Calculated properties

We ran DFT-LDA on SeTe₂Zr₃ (R32, no. 155) and found that its heat of formation is -1.14 eV atom⁻¹. We ran AM05 on CaPb₂SnTe₄ (P2/m, no. 10) (remark: doubtful) and found that its mh* (harmonic average over directions) is 0.081 m0. When Al₂VW₃ (P4/mmm, no. 123) is calculated with r2SCAN meta-GGA, the frequency of the lowest Γ-point optical mode (negative values denote imaginary frequencies) is 103.0 cm-1. We ran PET-OMat-S (machine-learned potential) on CCdN₂ (I-42d, no. 122) and found that its C44 is 7.26 GPa, its ν (Hill average) is 0.416, its longitudinal sound velocity vl (polycrystalline) is 4.005 km/s, its S-wave velocity of the polycrystalline material is 1.519 km/s and its Debye temperature (elastic) is 197.8 K. We ran HSE06+BSE on M'-type O₄TaY (-1% biaxial strain in the (010) plane) and found that its binding energy Eb of the lowest-energy direct exciton is 1.114 eV, its optical gap (lowest bright exciton) is 5.479 eV and its n(589 nm) with excitonic effects is 2.187. When S₂Sc₂Te (Immm, no. 71) (+1.5% biaxial strain in the (100) plane) is calculated with r2SCAN meta-GGA, the frequency of the lowest Γ-point optical mode (negative values denote imaginary frequencies) is 54.86 cm-1, the mean clamped-ion dielectric constant is 8.581 and the isotropically averaged refractive index n(λ → ∞) is 2.929. When CuTiZr₂ (P4/mmm, no. 123) is calculated with DFT-LDA, the heat of formation is -0.08 eV atom⁻¹. In the lab, Ba (phase not stated) shows a Debye temperature of 110 K (determined at low temperature). When hexagonal close-packed Ba (started as hcp) is calculated with PET-OMAD-S (machine-learned potential), the Debye temperature (elastic) is 89.79 K. We ran DFT (PBEsol) on AgBiBr₆Li₂ (R3, no. 146) (on the lattice of Li2AgBiCl6) and found that its εs is 11.5. When FeNb₅ (P4/mmm, no. 123) (+0.8% biaxial strain in the (001) plane) is calculated with r2SCAN meta-GGA (remark: without LO-TO splitting), the highest phonon wavenumber at q = 0 (without LO–TO splitting) is 234 cm-1. We ran r2SCAN meta-GGA on orthorhombic PtSi (Pnma, no. 62) (+3% biaxial strain in the (100) plane) (remark: without LO-TO splitting) and found that its highest phonon wavenumber at q = 0 (without LO–TO splitting) is 394 cm-1. We ran PET-OMAD-S (machine-learned potential) on α-CdSO4 (Pmn21) (at 4 GPa) (remark: without LO-TO splitting) and found that its highest phonon wavenumber at q = 0 (without LO–TO splitting) is 1129 cm-1. We ran DFT (PBEsol) on Ba₂Bi₂OSr₂ (I4/mmm, no. 139) and found that its mh* (harmonic average over directions) is 0.195 m0, its Hill-averaged shear modulus GH is 21.97 GPa, its Young's modulus (Voigt–Reuss–Hill average) is 55.23 GPa, its C11 is 78.78 GPa, its C12 is 16.77 GPa and its C13 is 23.05 GPa. When Ga₂Ni₂Sn (P-3m1, no. 164) (-4.5% biaxial strain in the (0001) plane) is calculated with CHGNet 0.3.0 (machine-learned potential), the strain energy Es is 11.25 meV atom⁻¹ and the average in-plane stress (tensile positive) is -0.744 GPa. We ran optB88-vdW on SnTe (R-3m, no. 166) (remark: without LO-TO splitting) and found that its highest phonon wavenumber at q = 0 (without LO–TO splitting) is 161 cm-1. In the lab, AlAs (zincblende, F-43m) shows a density of 3.7 g/cm³ (298 K). When rock salt AlAs (Fm-3m, no. 225) is calculated with r2SCAN meta-GGA, the volumetric mass density is 4.654 g/cm^3, the mean nearest-neighbour (NN) spacing is 2.629 angstrom, the unit-cell edge length a is 5.259 angstrom and the shortest Al–X distance (X any atom) is 2.629 angstrom.